First-principles data

[r2SCAN+rVV10] orthorhombic Ba2O6ScV [Cmc2_1]: magnetic moment = 0.00 μB/atom
[HSE06+D3] monoclinic Na2O3Pd [C2/m]: magnetic moment = 0.00 μB/atom
[DFT-r2SCAN] ScRuSi [Pnma]: magnetic moment = 0.00 μB/atom
[r2SCAN+rVV10] Ag3LuTe3 [R-3c]: magnetic moment = 0.00 μB/atom
[r2SCAN+D4] Hg3Al2Cl8 [P-1]: magnetic moment = 0.00 μB/atom
[r2SCAN+rVV10] rhombohedral KO3Pd2 [R-3m]: magnetic moment = 0.00 μB/atom
[PBE0] cubic AsF6Rb [Fm-3m]: magnetic moment = 0.00 μB/atom
[DFT-r2SCAN] hexagonal BMnTi [P-62m]: magnetic moment = 0.55 μB/atom
[DFT-r2SCAN] monoclinic MnOSnY [P2_1/m]: magnetic moment = 0.00 μB/atom
[r2SCAN+rVV10] tetragonal Li2MnP2Zn [P4/nmm]: magnetic moment = 0.00 μB/atom
[DFT-r2SCAN] tetragonal GaPd2V [I4/mmm]: magnetic moment = 0.00 μB/atom
[DFT-r2SCAN] orthorhombic Au4K2S3 [Pmmn]: magnetic moment = 0.00 μB/atom
[r2SCAN+U] Na2Ni3O5 [C2/m] (remark: the magnetic order is undecided): magnetic moment = 0.20 μB/atom
[DFT-r2SCAN] trigonal MoO6PbTi [P312]: magnetic moment = 0.00 μB/atom
[DFT-PBE] tetragonal BBeW [P4/nmm]: magnetic moment = 0.00 μB/atom
[DFT-PBE] Eu2O2Br [I4/mmm]: magnetic moment = 2.60 μB/atom
[DFT-r2SCAN] cubic CuH6Li2Ni [Fm-3m]: magnetic moment = 0.00 μB/atom
[DFT-PBE] hexagonal BBePr [P6_3/mmc] (remark: 4f moments left out): magnetic moment = 0.00 μB/atom
[DFT-r2SCAN] NaLiAg2I4 [P2/m]: magnetic moment = 0.00 μB/atom
[DFT-PBE] hexagonal Ca2Ir3Na3O12 [P-62m]: magnetic moment = 0.07 μB/atom
[DFT-r2SCAN] orthorhombic BaCaGe [Pnma]: magnetic moment = 0.00 μB/atom
[DFT-PBE] orthorhombic O9Sr4V3 [Immm]: magnetic moment = 0.00 μB/atom
[r2SCAN+rVV10] B1 NdP (remark: 4f moments left out): magnetic moment = 0.00 μB/atom
[DFT-r2SCAN] tetragonal Cu2FeS4Ti [P-4m2]: magnetic moment = 0.00 μB/atom
[DFT-HSE06] scheelite-type BaMoO4 [I41/a]: magnetic moment = 0.00 μB/atom
[DFT-r2SCAN] Mn2CoGe2 [P21/m]: magnetic moment = 0.00 μB/atom
[DFT-r2SCAN] rhombohedral Be3IrRu3V [R-3m]: magnetic moment = 0.00 μB/atom
[DFT-r2SCAN] orthorhombic AgNa3S2 [Ibam]: magnetic moment = 0.00 μB/atom
[DFT-r2SCAN] hexagonal F6GaLiRb2 [P-6m2]: magnetic moment = 0.00 μB/atom
[DFT-PBEsol] CdI2-type PtSe2: magnetic moment = 0.00 μB/atom
[r2SCAN+U] trigonal AlFeIrO6 [P312]: magnetic moment = 0.22 μB/atom
[r2SCAN+U] triclinic CrF3O3Re [P1]: magnetic moment = 0.00 μB/atom